Calculated properties

the reaction AlCl2I* → AlCl2* + I* on Al-terminated NiAl(100) was studied in rev-vdW-DF2 (remark: this method missed its lab check), where its activation barrier relative to the adsorbed reactant equals 0.17 eV and its transition-state energy relative to the gas-phase reactant equals -2.73 eV. Within DFT-PBEsol, Ag on Cu sites at the (211) twin boundary in θ-CuAl2 (one segregated atom for every 0.74 nm² of boundary) (remark: not checked against measurements) is found to have a solute-induced change in the work of separation per solute atom in the Rice-Wang model, lowest-energy site on either fracture surface (negative = embrittling) of -0.60 eV. Within RPBE//r2SCAN+rVV10, the reaction Al* + F* + Htfac(g) → Al(tfac)* + HF(g) (tfac = trifluoroacetylacetonate) at the added Al atom (originally bonded to 5 F) on α-AlF3(01-12) with one added AlF3 unit (1.92 nm² cell) (remark: not checked against measurements; a state may be metastable) is found to have a reaction energy of the ligand's uptake of 0.27 eV. Within harmonic transition-state theory on optB88-vdW//rev-vdW-DF2, the reaction Pt(MeCp)(CH3)3* → Pt(cyclo[C(CH2)CHCHCHCH])(CH3)3* + H* on Pt(111) (remark: the same calculation in rev-vdW-DF2 missed its lab check on barriers; an adsorbate's ring lies on the surface, and has nearly left its metal) is found to have a log10(k_rev/s⁻¹) at 300 °C, per site at unit coverages of -2.4. Within r2SCAN with half a core hole, an O atom (of a hydroxyl; neighbours Zn at 2.08 Å (which has 5 O), In at 2.23 Å (6 O), In at 2.28 Å (7 O); H at 0.973 Å; 0.97 Å from the defect) at interstitial H (charge +1; as a hydroxyl; nearest metals Zn at 2.5 Å, In at 2.7 Å, Zn at 2.7 Å, In at 2.8 Å and Ga at 3.1 Å) in amorphous In-Ga-Zn oxide (In:Ga:Zn = 2:3:1) (1 eV broadening, energy scale calibrated to ZnO's measured peak) (remark: not checked against measurements; a learned potential made the glass; includes a lasting rearrangement of the glass) is found to have an O K-edge XAS peak cross-section (1st of 2 peaks) of 0.58 Mb and a σ_abs at O K-edge peak 2 of 2 of 1.35 Mb. the reaction Ni(EtCp)2(g) + 5 chd(g) → Ni(s) + 2 EtCpH(g) + 5 C6H6(g) + 4 H2(g) (EtCpH: 1-ethylcyclopentadiene, chd: 1,3-cyclohexadiene) was studied in RPBE//rev-vdW-DF2 (remark: this method missed its lab check, putting depositions too far uphill), where its electronic contribution to the reaction energy equals -2.42 eV, its reaction free energy ΔG(T = 200 °C, pi = 1 bar for each gas) equals -6.09 eV, its reaction free energy ΔG(T = 300 °C, pi = 1 bar for each gas) equals -6.67 eV and its reaction free energy ΔG(T = 400 °C, pi = 1 bar for each gas) equals -7.27 eV. Within transition-state theory on HSE06-D3(BJ)//r2SCAN+rVV10, the reaction O-H* + LaCp3 → O-La(C5H5)2* + CpH (first ligand exchange) on hexagonal La2O3(0001) hydroxylated to 10.0 OH/nm² (1.20 nm² simulation cell) (remark: r2SCAN+rVV10 missed its lab check on barriers; a barrierless path may exist; a higher saddle may lie on the way; the products lie above the transition state) is found to have a log10 k_ads→TS (k in s⁻¹) at 100 °C of 4.7, a log10 k_ads→TS (k in s⁻¹) at 200 °C of 6.3, a log10 k_ads→TS (k in s⁻¹) at 300 °C of 7.3 and a log10 k_ads→TS (k in s⁻¹) at 400 °C of 8.1. Bi on Se's site in MgZnSe2 (space group P-4m2) (an ordered alloy) was studied in DFT-HSE06 (remark: not checked against measurements), where its 300 K emission peak width (FWHM) for capture of a VBM hole by the -1 charge state equals 0.39 eV. the second transition state in the aqueous cleavage of the Si-O bond of SiH3-OH by acid hydrolysis with H3O⁺ (3 further explicit waters, etchant at 1 mol/L, associative path; at this point: Si-O breaks and H transfer) was studied in ωB97M-V/SMD//B3LYP-D4, where its WBI of the Si–O bond to the leaving group equals 0.16, its intrinsic atomic orbital partial charge on the central silicon atom equals 1.01 e and its IAO atomic charge on the departing O atom equals -0.74 e. Within DFT (LDA), zinc blende Al0.75Sc0.25N with Mg on 8.33% of the cation sites and Zr on 8.33% of the cation sites (stress-free, one quasi-random Al28Sc12Zr4Mg4N48 cell) (remark: not checked against measurements) is found to have an energy relative to the wurtzite phase of 118.4 meV per formula unit. Within DFT-r2SCAN, Ni substituted on the Sc site at the Al3Sc (L1₂) Σ3 (112)[1-10] symmetric tilt boundary (segregant areal density 0.61 nm^-2) (remark: not checked against measurements) is found to have a segregation energy at the most favourable site relative to the corresponding bulk Al3Sc site, negative if bound of -1.12 eV. aluminum on the gallium site with added fluorine near the interface of a-HfO2 on a-InGaZnO4 (1.0 Å from interface 1 on the amorphous InGaZnO4 side) was studied in DFT-r2SCAN (remark: one site in one model; the passivant doesn't stay bonded at the defect; includes a wider rearrangement of the stack; not checked against measurements), where its F binding energy at fixed charge state q = 0 (free-atom reference, positive = bound) equals 2.44 eV, its energy gain on capture of a free F atom (positive if bound), Fermi level at the a-InGaZnO4 valence band maximum equals 3.75 eV and its binding energy of F relative to a free F atom (positive if bound), Fermi level at midgap of amorphous InGaZnO4 equals 3.00 eV. Within PBEsol ΔSCF on r2SCAN+rVV10 geometries, a C atom (in C5H16NSi, which has no bond to the surface; bonded to 3 H and Si; C-Si 1.85 Å; one of 2 alike) of reacted SiMe3(NMe2) (turned into C5H16NSi (with H from the slab, with no bond to the surface)) on GaAs(100)-(2×2), ending in As dimers with one H each (surface concentration Γ = 0.78 nm⁻²) (remark: its lab check passed, but had no case like this; other products may be lower) is found to have a binding energy Eb of the carbon 1s level with respect to the vacuum level of the surface without adsorbates (calibrated to one measured line) of 289.72 eV. Within rev-vdW-DF2//r2SCAN+rVV10, the reaction H2(g) → H* + H* (dissociative adsorption) at the two atoms of one dimer (bare As and bare As) on clean AlAs(001)-c(4×4)β surface (central dimer of the block, 1.28 nm² surface cell) (remark: r2SCAN+rVV10 missed its lab check on barriers; other bonds change too) is found to have a backward reaction barrier of 0.80 eV. Within r2SCAN ΔSCF, In2O3 in the amorphous phase (pristine structure from quench run 7) (remark: such values missed their lab check; a learned potential made the glass) is found to have a shift in the average binding-energy separation (O 1s minus In 3d) with respect to crystalline In2O3 of -0.15 eV. Within DFT-PBEsol, randomly placed Si vacancies in VSi2 (space group P6222) (12.2 per 100 lattice sites, or 18% of the Si sites, begun with parallel moments) (remark: the lattice partly rebuilt itself on relaxing; a cell changed shape, which a film might not allow) is found to have an approx. V share of PDOS(EF) of 91 % and an approx. Si share of PDOS(EF) of 9 %. A substitutional palladium impurity at the aluminum site in ordered Ga0.75Al0.25P (space group P-43m) (ordered alloy) was studied in DD-RSH-CAM, where its maximum stable charge state, q_max equals 1 e. The recoil ejection of F from the surface of initially bare cubic TaN(100), then modified (added F: 2.6 per nm²) (6.326 eV F recoil perpendicular to and away from the surface, outermost site, 1 F–Ta surface bond, cell area 0.77 nm², 0 K, one run) was studied in r2SCAN molecular dynamics (remark: the fragment may still share charge with the slab where its flight was stopped), where its magnetization integrated over the atomic spheres of the F at 6.99 fs equals 0.00 μB, its magnetization integrated over the atomic spheres of the F at 15.15 fs equals 0.00 μB, its magnetization integrated over the atomic spheres of the F at 23.18 fs equals 0.01 μB, its magnetization integrated over the atomic spheres of the F at 34.36 fs equals 0.26 μB and its magnetization integrated over the atomic spheres of the F at 46.91 fs equals 0.36 μB. Within detailed balance with unit sticking on RPBE//rev-vdW-DF2, cyclo[C(CHCH3)CHCHCHCH] on Ni/Si-terminated NiSi(010) (b < a < c) (remark: the same calculation in rev-vdW-DF2 missed its lab check on binding energies) is found to have a log10 of the thermal desorption rate constant k_des in s⁻¹ at 200 °C of 4.3, a log10 of the thermal desorption rate constant k_des in s⁻¹ at 300 °C of 7.0 and a log10 of the thermal desorption rate constant k_des in s⁻¹ at 400 °C of 8.9. a free-standing (001) film of 6 cation layers cut from antipolar orthorhombic (Pbca) Hf0.5Zr0.5O2 (indexed on a 10.0 × 5.2 × 5.1 Å cell, Hf and Zr in alternate planes, bare, doped with 1 Si for Hf per 53 Å² cell, dopants in the outermost cation layer) was studied in PBEsol on r2SCAN+rVV10 geometries (remark: not checked against measurements), where its solution energy with α-cristobalite consumed and monoclinic HfO2 released equals -0.406 eV per Si and its E_vac offset change vs. undoped film (dopant-side face − far face) equals 0.16 eV. A defect pair of a substitutional magnesium impurity at the aluminum site and a substitutional hafnium impurity at the aluminum site in alpha-aluminium oxide (charge -1, spin 1/2, about C3 symmetry, nucleus: Al with 6 O at 1.86 to 1.99 Å, 3.73 Å from the atom with the most spin) was studied in PBEsol on HSE06 geometries (remark: the isotropic part lacks core polarization), where its ²⁷Al isotropic hyperfine coupling constant equals 17.7 MHz and its ²⁷Al dipolar hyperfine coupling b (A∥ = a_iso + 2b) equals 1.29 MHz. A substitutional lead impurity at the aluminum site in ordered AlSb0.125As0.875 (space group F-43m) (ordered alloy, 16e site, 4 As neighbours at a mean 2.48 Å) was studied in DD-RSH-CAM, where its distance between Pb and its nearest neighbor As in the +1 charge state equals 2.67 angstrom, its lead displacement from the lattice site in the +1 charge state equals 0.05 angstrom, its distance between Pb and its nearest neighbor As in the 0 charge state equals 2.75 angstrom, its lead displacement from the lattice site in the 0 charge state equals 0.03 angstrom, its distance between Pb and its nearest neighbor As in the -1 charge state equals 2.81 angstrom and its lead displacement from the lattice site in the -1 charge state equals 0.41 angstrom. Within DFT-PBEsol, Al diffusion along the coincidence interface of Cu(111) with Al-terminated wurtzite AlN(0001) (matched at 13:9 surface cells, rotated by 13.9°, AlN strained by -2.2% and -2.2%) (remark: the same calculation in r2SCAN missed its lab check; an idealized interface) is found to have a ΔE_sub of Al relative to the most stable Al state there of 0.00 eV and an energy of substitutional Al paired with an Cu-site vacancy, relative to the lowest-energy Al state there of 1.15 eV. Within DFT-r2SCAN, a substitutional rhenium impurity at the tungsten site in tungsten silicide (WSi2) (space group I4/mmm) is found to have a Re Bader charge of -0.63 e, a local magnetic moment on Re of 0 μB, a relaxation volume of -1.6 Å³, a d_min(Re-Si) of 2.62 angstrom and a d_min(Re-W) of 3.19 angstrom. Within DD-PBE0 on r2SCAN geometries, Mo interstitial in a-Hf2Si2O5N2 (0 charge state, average over supercells) (remark: not checked against measurements; a learned potential made the glass) is found to have an Em for migration 10 Å away from the lowest-energy site of 2.57 eV. Within LAK with a full core hole on r2SCAN geometries, an O atom (neighbours Ga at 1.91 Å (which has 4 O), In at 2.11 Å (5 O), In at 2.17 Å (6 O), Ga at 2.19 Å (5 O)) in amorphous In-Ga oxide (In:Ga = 2:1) (defect-free, quenched sample 1, 1 eV broadening, energy scale calibrated to ZnO's measured peak) (remark: such values missed their lab check; a learned potential made the glass) is found to have an onset energy of the oxygen K-edge NEXAFS spectrum at the 0.25 Mb level of 532.02 eV, an O K-edge absorption centroid position in the 528–548 eV window of 538.73 eV, an energy of the 1st of 3 peaks in the oxygen K-edge X-ray absorption spectrum of 533.8 eV, an O K-edge NEXAFS peak energy (2nd peak out of 3) of 538.9 eV and an O K-edge absorption peak energy (3rd of 3 peaks) of 545.0 eV. the gas-phase dissociation Co(acac)(C4H6) → Co(C4H6) + acac (acac: acetylacetonato, ligand: butadiene) was studied in PBE0-D3(BJ)//ωB97X-D3(BJ) (remark: not checked against measurements; a ground state's spin is unsure), where its BDE at 0 K equals 4.27 eV. A defect pair of a substitutional titanium impurity at the hafnium site and a substitutional indium impurity at the hafnium site in monoclinic hafnium dioxide (space group P2_1/c) (charge 0, spin 1/2, about C1 symmetry, nucleus: Hf with 7 O at 2.03 to 2.24 Å, 3.94 Å from the atom with the most spin) was studied in DFT-HSE06 (remark: a lower, rearranged state exists), where its Voronoi spin population of the atom equals -0.001 electrons and its d-projected spin magnetization within the atom's PAW sphere equals -0.001 electrons. Within DFT-r2SCAN, a Ga atom (bonded to 4 O; 3.20 Å from the defect) at an O vacancy holding two H (charge +2; as one H on metal and a hydroxyl; the missing O was bonded to 1 Ga and 3 Zn; nearest metals Ga at 1.8 Å, Zn at 1.9 Å, Zn at 2.5 Å, Ga at 3.2 Å and Zn at 3.2 Å) in amorphous ternary oxide containing gallium and zinc in a mole ratio of 1 to 5 (remark: such values missed their lab check; a learned potential made the glass) is found to have a C_Q (e²qQ/h) of ⁷¹Ga of 26.0 MHz and a quadrupolar asymmetry of 0.30. Within HSE06 on r2SCAN geometries, an H on metal at interstitial H (charge -1) in InGaZnO4 in the amorphous phase (remark: such values missed their lab check, which had only other elements; a learned potential made the glass; some sites aren't minima in HSE06; some sites include a lasting rearrangement of the glass; most sites probably have a lower form) is found to have a ⟨abs(C_Q)⟩ of ²H over 10 sites bonded to 2 In of 0.059 MHz and a mean magnitude of the nuclear quadrupole coupling constant C_Q of ²H over the 13 sites bonded to 1 In and 1 Zn of 0.067 MHz. a shorted capacitor of wurtzite GaN (0001) between SrO-ended SrNbO3(001) electrodes (8 cation planes thick, cubic perovskite SrNbO3 strained to fit the film, abrupt single-domain model) was studied in spin-polarized r2SCAN+rVV10 on geometries relaxed without spin (remark: the same calculation in HSE06 missed its lab check; an electrode reconstructed; carriers spilled into the film in r2SCAN+rVV10, so barriers and fields reflect a pinned band edge, not the interface; in GaN, electron barriers came out too high and hole barriers too low), where its electron barrier height for polarization directed away from the interface equals 2.23 eV, its Φn (P pointing toward the interface) equals -0.54 eV, its Φp (P pointing away from the interface) equals 0.08 eV and its hole Schottky barrier height with polarization pointing toward the interface equals 2.85 eV. rutile TiO2 with 3 Ta for Ti and 1 Li for Ti in 16 formula units (lowest arrangement found, stress-free, space group Cm, the ideal rutile cell's axes a ≤ b) was studied in DFT (LDA) (remark: the same calculation in r2SCAN+rVV10 missed its lab check; the rutile cell can't hold a distortion that may lower it; functionals disagree on how polar it is; the cell is polar, so this may be a frozen ferroelectric's response; undoped rutile TiO2 comes out much too soft), where its frequency of the soft mode polarized along a equals 55 cm-1, its b-axis soft-mode frequency equals 55 cm-1, its frequency of the c-polarised soft phonon equals 40 cm-1, its fraction of the a-axis ionic permittivity due to the soft mode equals 0.17, its soft-mode fraction of the ionic dielectric tensor component ε_ion,bb equals 0.17 and its Δε_soft/ε_ion along c equals 0.79.